With ωB97M-V//ωB97X-D3(BJ), we obtain for the gas-phase dissociation MoCpF2⁺ → MoF2 + Cp⁺ (remark: not checked against measurements; a ground state's spin is unsure) a dissociation energy at 0 K of 4.80 eV. Calculations on a W-for-Dy substitution (W_Dy) in bixbyite Dy2O3 (on the 8a site with 6 O neighbours at a mean 2.28 Å, with the pure elements as reservoirs) with HSE06 (remark: a hybrid suits this metal reservoir poorly; the guest's 4f shell is frozen; not checked against measurements) yield a formation energy with Fermi level in mid gap of 4.25 eV, a most stable charge with Fermi level in mid gap of 2 e, a formation energy with Fermi level at valence band top (charge +3) of -3.93 eV, a formation energy with Fermi level at valence band top (charge +2) of -1.22 eV, a formation energy with Fermi level at valence band top (charge +1) of 2.31 eV and a formation energy with Fermi level at valence band top (charge 0) of 6.45 eV. Calculations on gaseous N2O (name: nitrous oxide) with ωB97M-V//ωB97X-D3(BJ) yield a change in the cation's energy on relaxing from the neutral's geometry of -0.01 eV. With r2SCAN, we obtain for an In atom (with a share of the trapped electrons; neighbours O at 2.14, 2.32, 2.46 and 2.47 Å; nearest metal Zn at 3.04 Å; 2.65 Å from the defect) at interstitial H (charge -1; as a hydroxyl; nearest metals Zn at 2.3 Å, Zn at 2.5 Å, Zn at 2.6 Å, In at 2.7 Å and Ga at 3.3 Å) in amorphous InGaZnO4 (a-InGaZnO4) (remark: such values missed their lab check, which had only other elements; a learned potential made the glass; it may ionize in a larger cell; metals trap two of the electrons, and in HSE06 such forms are almost never as stable as charge +1) a quadrupole coupling C_Q of ¹¹⁵In of -413 MHz and a field-gradient asymmetry η of 0.58. Calculations on the reaction O-H* + Ru(EtCp)2 → O-Ru(EtCp)* + EtCpH (Ru(EtCp)2 = bis(ethylcyclopentadienyl)ruthenium) at a full inhibitor layer of butylphosphonic acid (bound by BuPO3H2 + OH* → PC4H10O3* + H2O; 4.7 per nm²), less one molecule per cell, on amorphous Ta2O5 surface bearing 4.7 OH groups per nm² (1.27 nm² cell) with r²SCAN+rVV10 (remark: not checked against measurements; one patch of a glass that a learned potential made; the reference layer relaxed to a lower form; the separated products may be too high; the slab has a lower form) yield a reaction energy (from the separated reactants to the separated products) of 1.75 eV. Calculations on a free-standing Hf0.5Zr0.5O2 slab (parent phase: antipolar orthorhombic Pbca, orientation: (010), cation layers: 6) (indexed on a 10.0 × 5.2 × 5.1 Å cell, Hf and Zr in alternate planes, with 5 H2O taken up on each face per 51 Å² cell) with one-shot HSE06 on r²SCAN+rVV10 orbitals and geometries (remark: not checked against measurements; some molecules are loosely bound and turn easily; sensitive to the arrangement of H; the k-mesh can miss a band edge) yield an electron affinity (from the bulk band edge, face with the higher vacuum level) of 1.11 eV and an electron affinity (from the bulk band edge, face with the lower vacuum level) of 0.91 eV. With transition-state theory on optB88-vdW//r²SCAN+rVV10, we obtain for (cyclopentadienyl)tris(dimethylamido)hafnium adsorbed on a full inhibitor layer of benzenethiol (bound by PhSH → C6H5* + S* + ½ H2; 2.0 per nm²), less one molecule per cell, on bare W(110) (1.48 nm² cell, gas at 10 Pa) (remark: not checked against measurements; with estimated vibrations) a log10 of the equilibrium fractional coverage by the intact molecule, ignoring reactions (250 °C) of -6.1. With PBEsol ΔSCF on r²SCAN+rVV10 geometries, we obtain for an I atom (in ISi; bonded to Si) of reacted SiI4 (split into ISi (on Rh) and 3 × I (on Rh)) on clean Rh(111) (coverage 1.01 per nm²) (remark: its lab check passed, but had no case like this; other products may be lower; a charge-transfer final state, so the main line may lie higher) a core-level I 3d5/2 binding energy (from the Fermi level, calibrated to one measured line) of 619.59 eV. With r²SCAN-D4//ωB97X-D3(BJ), we obtain for SnCl2⁻ formation through loss of neutral NH2 in DEA to gaseous SnCl2(NH2) (remark: not checked against measurements) a thermochemical threshold energy at 0 K of -0.35 eV. With rev-vdW-DF2//r²SCAN+rVV10, we obtain for the reaction F* + HfCl4 → Cl* + HfFCl3 on amorphous SiO2 surface with 4.1 F atoms per nm² (1.45 nm² cell) (remark: not checked against measurements; one patch of a glass that a learned potential made; the slab has a lower form) a reaction energy (from the separated reactants to the adsorbed products) of 0.03 eV, a reaction energy (from the separated reactants to the separated products) of 0.28 eV and a desorption energy of the gaseous product of 0.25 eV. With r2SCAN, we obtain for AgCdSb (space group F-43m, cubic) (remark: without dispersion, so weakly bound layers or chains may lie too far apart) a lattice constant a of 6.617 Å. With B2GP-PLYP-D3(BJ)//ωB97X-D3(BJ), we obtain for the splitting of a free MoO2I2 molecule into neutral MoO2I and I fragments (remark: not checked against measurements) a bond dissociation energy at 0 K of 3.20 eV. With HSE06, we obtain for free-standing 2H-MoS2 monolayer with O replacing one S atom and a neighbouring S atom missing from the same plane (remark: may be a broken-symmetry spin state; such sites, shapes and spins missed their lab check) a net spin moment (charge -1) of 1 μB. Calculations on isolated Ru atom on substrate-free 1H-MoSe2 single layer with a through-thickness Se divacancy, one Se atom missing from each face at the same lateral site (where it lands, in a periodic sheet of 79 atoms) with r²SCAN+rVV10 yield a highest filled level relative to the vacuum (on the atom's side) of -4.97 eV and a lowest empty level relative to the vacuum (on the atom's side) of -4.30 eV. With HSE06, we obtain for Au on S's site in free-standing monolayer 1T-HfS2 (remark: a shallow level, mostly set by the cell's size; depends on the cell's size; such values missed their lab check) a transition level above valence band (+1/0) of 1.93 eV, a transition level below conduction band (+1/0) of 0.25 eV and a transition level relative to the vacuum level (+1/0) of -5.13 eV. Calculations on an O atom (bonded to 2 In and 2 Zn; 1.49 Å from the defect) at interstitial H (charge +1; as a hydroxyl; nearest metals Zn at 2.4 Å, Zn at 2.6 Å, Zn at 2.6 Å, Zn at 2.6 Å and Zn at 2.7 Å) in a-In-Zn-O (cation ratio In:Zn = 1:2) with LAK on r²SCAN geometries (remark: such values missed their lab check; a learned potential made the glass; the structure isn't a minimum in HSE06) yield a quadrupole coupling C_Q of ¹⁷O of 4.05 MHz. Calculations on a Fe-for-Si substitution (Fe_Si) in 4H-SiC (4H polytype, charge -2, spin 2, on the hexagonal site of Si, about Cs symmetry, nucleus: Si with 4 C at 1.82 to 1.91 Å, 3.07 Å from the atom with the most spin, mean of 2 alike, the higher in isotropic coupling's size of 2 such) with HSE06 (remark: sensitive to the k-mesh; the isotropic part lacks core polarization) yield an isotropic ²⁹Si hyperfine coupling a of -4.15 MHz and an axial ²⁹Si hyperfine coupling b (A∥ = a + 2b) of -0.57 MHz. Calculations on the reaction SiI4* → SiI3* + I* on Si-terminated NiSi2(111) with harmonic transition-state theory on optB88-vdW//rev-vdW-DF2 (remark: the same calculation in rev-vdW-DF2 missed its lab check on barriers; an adsorbate has partly split) yield a log10 of the forward rate constant in s⁻¹ (200 °C) of 11.7, a log10 of the forward rate constant in s⁻¹ (300 °C) of 11.7 and a log10 of the forward rate constant in s⁻¹ (400 °C) of 11.8. With scalar-relativistic CCSD(T), we obtain for the Kr + Ba system (two neutral atoms in free space) (lowest electronic state found, head-on collision, by centre-of-mass energy) (remark: not checked against measurements) a distance of closest approach (at 1000 eV) of 0.699 Å and a distance of closest approach (at 3000 eV) of 0.4909 Å. Calculations on an O atom (bonded to 4 In at 2.11 to 2.59 Å) (the higher in coupling of 2 such) in amorphous In2O3 (a-In2O3) (defect-free, quenched sample 4) with r2SCAN (remark: such values missed their lab check; a learned potential made the glass) yield a quadrupole coupling C_Q of ¹⁷O of 3.78 MHz and a field-gradient asymmetry η of 0.31. Calculations on gaseous InMe(SiCl3) (name: methyl(trichlorosilyl)indium) with ωB97M-V//ωB97X-D3(BJ) (remark: not checked against measurements) yield an adiabatic electron affinity of 2.48 eV. Calculations on the etch step (*Ge)2GeCl2 → the surface without it + GeCl2(g) (GeCl2 leaving; once the site has reacted with 1 HCl) on Ge(111) with one Cl bonded to every outermost Ge atom (1.25 nm² cell) with r²SCAN+rVV10 (remark: not checked against measurements; includes the strain of a crowded layer) yield a reaction energy (to the adsorbed products, before desorption) of 0.79 eV. Calculations on cleavage fracture on (11-20) planes in TaN (space group P-6m2, hexagonal) (WC-type structure, with a stepped cut in a cell of 2.88 × 10.17 Å) with r²SCAN+rVV10 on r²SCAN geometries (remark: not checked against measurements; r2SCAN probably overstates the clean faces' magnetism) yield a relaxed work of separation (both faces together, for the lowest structure found in r2SCAN) of 7.31 J/m². Calculations on an O atom (bonded to 1 In and 3 Zn; 2.45 Å from the defect) at interstitial H (charge -1; as H on metal; nearest metals Zn at 1.7 Å, Zn at 1.7 Å, Zn at 2.5 Å, Zn at 2.7 Å and Zn at 2.8 Å) in amorphous In-Zn oxide (In:Zn = 1:3) with r2SCAN (remark: not checked against measurements; a learned potential made the glass; usually not the lowest form at this charge; without the cell's charged background, about 0.2 eV higher per unit of positive charge; with the core hole its sign may differ) yield an initial-state O 1s binding-energy shift (relative to its element's mean in the defect-free film) of -0.20 eV and an initial-state O 1s binding-energy shift (relative to the same atom without the defect) of -0.37 eV.